[MACE-MPA-0 (machine-learned potential)] RuTe2 (Pa-3), neutral Te vacancy, 24-atom cell, Te-rich: formation energy = 3.75 eV